We ran r2SCAN meta-GGA on Ca4CuHf3O12 in P-1 and found that its theoretical density is 6.47 g/cm³, its atomization energy per atom is 6.35 eV/atom and its N(EF) is 0.135 per eV per atom.